Simulation summary

We ran hybrid DFT (HSE06) on a (001)-oriented orthorhombic SrMg<sub>2</sub>Pt surface [Cmcm, #63] (8.1 Å thick film) and found that its theoretical E<sub>g</sub> is 0.00 eV.

We ran hybrid DFT (HSE06) on a (001)-oriented β-bismuth iron oxide surface [Pnma, #62] (8.1 Å thick film) (remark: not the ground state; doubtful) and found that its theoretical E<sub>g</sub> is 1.38 eV.

We ran hybrid DFT (HSE06) on triclinic ordered KSbS<sub>0.5</sub>Te<sub>1.5</sub> [P1, #1] and found that its theoretical E<sub>g</sub> is 1.65 eV.

We ran HSE12 on a (110)-oriented tetragonal ordered Fe<sub>2</sub>Ga<sub>0.5</sub>Al<sub>2.5</sub> surface [P4/mmm, #123] (8.2 Å thick film) and found that its theoretical E<sub>g</sub> is 0.00 eV.

When a (11-20)-oriented rhombohedral Sr<sub>2</sub>AsI surface [R-3m, #166] (9.1 Å thick film) is calculated with HISS, the theoretical E<sub>g</sub> is 1.82 eV.

We ran hybrid DFT (HSE06) on a film, in (10-11) orientation, of Pt<sub>2</sub>Sn<sub>5</sub> (approximately 8 Å thick) and found that its theoretical E<sub>g</sub> is 0.00 eV.

We ran r2SCAN0 on Cd2Ge2P3As [C2] and found that its theoretical E<sub>g</sub> is 2.19 eV.

When monoclinic BaAuNiF<sub>6</sub> [C2, #5] is calculated with hybrid DFT (HSE06), the theoretical E<sub>g</sub> is 2.97 eV.

We ran rev-vdW-DF2 on a (001)-oriented monoclinic LuBiO<sub>4</sub> surface [P2/c, #13] (10.8 Å thick film) and found that its theoretical E<sub>g</sub> is 0.99 eV.

When a (100)-oriented orthorhombic ordered Na<sub>0.8</sub>Li<sub>0.2</sub>I surface [Immm, #71] (4.4 Å thick film) is calculated with hybrid DFT (HSE06), the theoretical E<sub>g</sub> is 4.53 eV.

We ran hybrid DFT (HSE06) on a (11-20)-oriented trigonal SrPb<sub>2</sub>Te<sub>3</sub> surface [P-3m1, #164] (4.6 Å thick film) and found that its theoretical E<sub>g</sub> is 2.64 eV.

We ran hybrid DFT (HSE06) on a (100) film of CaMn2NP (about 7 Å thick (on the ordered crystal's own axes), with Fe for the outermost Mn) and found that its theoretical E<sub>g</sub> is 0.00 eV.

When Sc2RuCo [Fm-3m] is calculated with DFT (PBEsol), the theoretical E<sub>g</sub> is 0.00 eV.

We ran HSE12s on a (11-20) film of Zr2WVC4 (about 8 Å thick, with Nb for the outermost Zr) and found that its theoretical E<sub>g</sub> is 0.00 eV.

We ran hybrid DFT (HSE06) on a (010)-oriented orthorhombic YRhGa surface [Pnma, #62] (6.4 Å thick film) and found that its theoretical E<sub>g</sub> is 0.00 eV.

When the (11-20) surface of ZnIn4P4S [R3m] (6.2 Å film) is calculated with HSE12s, the theoretical E<sub>g</sub> is 1.26 eV.

When tetragonal ordered Ca<sub>2</sub>Cu<sub>3</sub>Al<sub>0.5</sub>In<sub>0.5</sub>Sn<sub>4</sub> [I-42m, #121] is calculated with DFT (r2SCAN), the theoretical E<sub>g</sub> is 0.00 eV.

When tetragonal Ti<sub>5</sub>V<sub>3</sub>N<sub>2</sub> [I4/mmm, #139] is calculated with HISS, the theoretical E<sub>g</sub> is 0.00 eV.

We ran PBEsol+DMFT on triclinic Nb<sub>4</sub>NiPdS<sub>8</sub> [P-1, #2] and found that its theoretical E<sub>g</sub> is 0.00 eV.

When a (10-10)-oriented trigonal La<sub>3</sub>ZnIn<sub>2</sub> surface [P-3m1, #164] (4.7 Å thick film) is calculated with hybrid DFT (HSE06), the theoretical E<sub>g</sub> is 0.00 eV.

We ran HISS on a freestanding sheet of monoclinic PtV<sub>2</sub>Se<sub>6</sub> [C2/m, #12] (number of layers: 2) and found that its theoretical E<sub>g</sub> is 0.00 eV.

We ran DFT (r2SCAN) on a (100)-oriented tetragonal Nb<sub>3</sub>Si<sub>2</sub> surface [P4/mbm, #127] (6.7 Å thick film) and found that its theoretical E<sub>g</sub> is 0.00 eV.

When a (110)-oriented cubic MgCuP surface [F-43m, #216] (4.1 Å thick film) is calculated with N12-SX, the theoretical E<sub>g</sub> is 1.25 eV.

We ran TM on the (100) surface of Sc2AlSi2 [P4/mbm] (19.6 Å film) and found that its theoretical E<sub>g</sub> is 0.00 eV.